DFT results

formula  space group  system  method  remark  result
Si–C bond cleavage in the SiC or SiCO cluster model Si(CH2SiH3)F2-CH2SiH3 by HF2⁻ in aqueous solution  -  3 further explicit waters, etchant at 1 mol/L, associative path  ωB97M-V/SMD//B3LYP-D4  this method missed its lab check  activation free energy at 25 °C (largest rise from the reactants or any earlier minimum) 137.4 kJ mol⁻¹; lg(k/s⁻¹) per bond from Eyring theory at 25 °C and c(etchant) = 1 mol/L -11.3; log_10 of the per-bond second-order Eyring rate constant (M⁻¹ s⁻¹) at 25 °C in the dilute limit -11.3
Se-substituted GaN (P63mc, N-site dopant fraction 2.78%, dopant concentration 1.2×10²¹ cm⁻³)  -  periodic array of neutral dopants, at the undoped r2SCAN lattice, no spin-orbit coupling  r²SCAN  not checked against measurements  band velocity at the Fermi surface normalized to the undoped band's (corrected for the dopant array's band folding) 0.99; Bloch character of the unfolded band at the Fermi energy 93 %; Se contribution to the band at the Fermi level 0.7 %; band weight on replaced host atom (undoped, at FS) 1.8 %
Al3Sc  Pm-3m  Al vacancy at the coherent twin boundary on (111), a mirror twin  r2SCAN (VASP)  -  ΔV_rel at a site remote from the fault plane -0.4 Å³
reaction Ru(PhEt)(chd)* → Ru(PhEt)* + chd* on Ru(0001)  -  PhEt: ethylbenzene, chd: 1,3-cyclohexadiene  rev-vdW-DF2  this method missed its lab check; the path may rise further; only an estimate, as no saddle converged  reaction barrier measured from the adsorbed reactant 1.75 eV; ETS relative to the gas-phase reactant -0.19 eV
beta-Si3N4  P63/m  B on Si's site next to C on N's site, charge +1, spin 1/2, on the N site with 3 Si at a mean 1.73 Å, about C1 symmetry, nucleus: N with 3 Si at 1.73 to 1.74 Å, 2.77 Å from the atom with the most spin  r2SCAN on HSE06 geometries  in a test radical the isotropic part was over 25% off the all-electron value  ¹⁴N isotropic hyperfine coupling constant 10.3 MHz; b(¹⁴N) in A∥ = a + 2b 2.55 MHz
gas-phase reaction PMe2(iBu) → PMe2 + iBu  -  -  ωB97M(2)//PBE0-D3(BJ)  -  bond dissociation enthalpy (BDE) at 298 K 307.6 kJ mol⁻¹
substrate-free ZrO2 film 5 cation layers thick, cut parallel to the (111) plane of the cubic Fm-3m crystal  -  with 2 H2O taken up on each face per 45 Å² cell  r2SCAN on r2SCAN+rVV10 geometries  not checked against measurements; the film left that phase as it relaxed, and what it became depends on the search; sensitive to the arrangement of H  absolute value of the vacuum-level discontinuity across the film 0.26 eV
the reaction SiHF3* → SiHF2* + F* on Si-terminated NiSi2(111)  -  -  harmonic transition-state theory on rev-vdW-DF2  this method missed its lab check on barriers  log₁₀ of the forward rate constant kf (s⁻¹) at 200 °C 0.7; log₁₀ of the forward rate constant kf (s⁻¹) at 300 °C 2.6; log₁₀ of the forward rate constant kf (s⁻¹) at 400 °C 3.9; base-10 logarithm of the per-site reverse rate constant in s⁻¹ at 300 °C and unit coverages -0.8; log10 γ at 300 °C, γ = reaction probability per gas-surface collision -11.1
InGaZnO4 (amorphous, 6.9 surface OH per nm²)  -  Si atom (bonded to 4 F, and to O of the surface) of intact adsorbed SiF4, coverage 0.86 per nm²  r2SCAN on r2SCAN+rVV10 geometries  one small patch, and a learned potential made the glass; the surface is metastable, as it has a lower form; a bond of the surface opens  Si Bader charge (ground state) 3.26 e; final-state partial charge on Si from Bader analysis, including the charge of the core hole 3.51 e; Bader electron gain ΔN of the adsorbate in response to core ionization (overestimates the transferred charge) 0.31
amorphous InZnO_x (In/Zn = 1/1)  -  In atom (with a share of the trapped electrons; neighbours O at 2.07, 2.22, 2.23 and 2.27 Å; nearest metal Zn at 2.80 Å; 3.29 Å from the defect) at interstitial H (charge -1; as a hydroxyl; nearest metals In at 2.6 Å, In at 2.7 Å, In at 2.7 Å, Zn at 2.9 Å and Zn at 3.1 Å)  r2SCAN ΔSCF  not checked against measurements; a learned potential made the glass; metals trap two of the electrons, and in HSE06 such forms are almost never as stable as charge +1; includes a lasting rearrangement of the glass; without the cell's charged background, about 0.2 eV higher per unit of positive charge  In 3d core-level shift (CLS) from the mean In binding energy in the pristine film -0.07 eV
reaction [Cu(H2O)4]⁺ + NH2OH ⇌ [Cu(NH2OH)(H2O)3]⁺ + H2O in aqueous solution  -  ligand, in any protonation state: hydroxylamine  r2SCAN-D4/SMD//B3LYP-D4 with 12 explicit outer waters  the same calculation in ωB97M-V/SMD missed its lab check; the method's mean absolute error on like measurements is 1.9 log units  log10 of the complex formation constant at 25 °C 6.5
amorphous In-Ga-Zn-O (In:Ga:Zn = 3:1:1)  -  Zn atom (neighbours O at 1.97, 2.00 and 2.00 Å; H at 1.76 Å; nearest metal In at 3.08 Å; 1.76 Å from the defect) at an O vacancy holding two H (charge +2; as one H on metal and a hydroxyl; the missing O was bonded to 1 In and 3 Zn; nearest metals In at 2.0 Å, Zn at 2.1 Å, Zn at 2.3 Å, Zn at 2.8 Å and Zn at 3.1 Å)  LAK ΔSCF on r2SCAN geometries  not checked against measurements; a learned potential made the glass; without the cell's charged background, about 0.2 eV higher per unit of positive charge  Zn 2p core-level shift (CLS) from the mean Zn binding energy in the pristine film 0.57 eV